Simulation summary

HSE06 run on CaAu2In (Fm-3m) (remark: doubtful: it includes the strain energy of another functional's geometry) finished: formation energy = -0.58 eV per atom
LDA run on tetragonal scheelite BiVO4 (I41/a, #88) finished: lowest optical phonon at the zone centre (negative if imaginary) = 75.32 cm⁻¹
r2SCAN run on PdSbAs (Pmn21, #31), (001) biaxial strain, ε = +0.8% finished: longest distance from Pd to its first shell of neighbours = 2.680 Å, strain normal to the (001) plane = -0.476 %
SCAN run on WGe2 (I4/mmm, #139), -1% axial strain in the [110] direction finished: density of states within about 0.2 eV of the Fermi level = 0.189 states/eV per atom, mean Fermi velocity = 4.798 10⁵ m/s
PET-MAD-S 1.6 (machine-learned potential) run on Mg4SSe2Te (P-4m2, #115) finished: shear modulus (Hill average) = 17.97 GPa, Young's modulus (Hill average) = 47.76 GPa, elastic constant C11 = 76.76 GPa, elastic constant C12 = 24.86 GPa, elastic constant C13 = 39.71 GPa, elastic constant C33 = 57.04 GPa
PBEsol run on Sc3CoAl3Ge2 (P-62m, #189) finished: lowest optical phonon at the zone centre (negative if imaginary) = 168.1 cm⁻¹, resistivity from phonons at 300 K (in the basal plane) = 31.95 μΩ cm, resistivity from phonons at 300 K (along c) = 30.01 μΩ cm, electron-phonon coupling constant λ = 0.210, electrons' mean free path at 300 K = 9.086 nm
r2SCAN run on HfAlC2 (P4/mmm) finished: resistivity times mean free path, ρλ (in the basal plane) = 9.784 10⁻¹⁶ Ω m², resistivity times mean free path, ρλ (along c) = 5.781 10⁻¹⁶ Ω m²
r2SCAN run on CaY2Pt3 (P4/mmm, #123) finished: resistivity from phonons at 300 K (in the basal plane) = 8.273 μΩ cm, resistivity from phonons at 300 K (along c) = 8.613 μΩ cm, electron-phonon coupling constant λ = 0.253, electrons' mean free path at 300 K = 13.59 nm
PBEsol run on FeMo2Mn (F-43m) finished: elastic constant C12 = 186.4 GPa, elastic constant C44 = 118.0 GPa, largest spin moment on one atom = 1.867 μB, Poisson's ratio (Hill average) = 0.313, longitudinal speed of sound in a polycrystal = 6.325 km/s, transverse speed of sound in a polycrystal = 3.300 km/s
PET-OMAD-S (machine-learned potential) run on TiNb2V2N5 (P3m1) (remark: without LO-TO splitting) finished: highest zone-center phonon frequency = 645 cm⁻¹
r2SCAN+rVV10 run on Mg6RhAg (I4/mmm, #139) (remark: doubtful: it includes the strain energy of another functional's geometry) finished: formation energy = -0.20 eV per atom
r2SCAN+D3(BJ) run on Nb3Si2 (P4/mbm, #127) finished: density of states within about 0.4 eV of the Fermi level = 0.533 states/eV per atom
HSE06 run on CsBrCl2 (R-3m, #166) finished: elastic Debye temperature = 118.3 K
r2SCAN run on Fe2Al (P-3m1) finished: volume = 12.3 Å³ per atom
r2SCAN run on B2Al2P3As (P3m1, #156) (remark: without LO-TO splitting) finished: highest zone-center phonon frequency = 702 cm⁻¹
DD-PBE0 run on Al2SeS (P3m1, #156), with the lattice vectors of Ga2SeS finished: theoretical band gap = 2.29 eV